wurtzite InAs (P63mc), (10-10) surface, 11.2 Å film / PBE / ionization potential 4.80 eV; vs measured: InAs (F-43m): ionisation energy = 5.42 eV